[r2SCAN+rVV10] pseudomorphic Co overlayer on Ti(0001), 2-monolayer film (remark: the slab's magnetism may be an artefact): WF = 4.26 eV, nearest-neighbor distance from the first layer to substrate Ti = 2.51 Å, top-layer spin magnetic moment per atom (Hirshfeld, absolute value) = 2.09 Bohr magnetons, E_d − E_F of the surface layer = -1.76 eV